{"compound": "SiAlBMgOx glass (Si:Al:B:Mg = 42:31:16:11)", "method": "r²SCAN+rVV10", "remark": "a learned potential made the glass", "harmonic heat capacity (500 K) [J/(g K)]": 1.03, "harmonic heat capacity (600 K) [J/(g K)]": 1.09}